First-principles data

Crystal, Symmetry, Method, Result
SiGa, I-4m2, r²SCAN, volumetric mass density 4.830 g/cm3; mean nearest-neighbour (NN) spacing 2.582 angstrom; cell length a 4.983 angstrom; lattice parameter c 2.708 angstrom; average Ga-site bond length (6 nearest neighbors) 2.624 angstrom
SrCaMgAl7, P-4m2, r²SCAN, volumetric mass density 2.553 g/cm3; mean nearest-neighbour (NN) spacing 2.785 angstrom; cell length a 4.397 angstrom; lattice parameter c 22.94 angstrom; first-shell ⟨d⟩ at the Al site 2.686 angstrom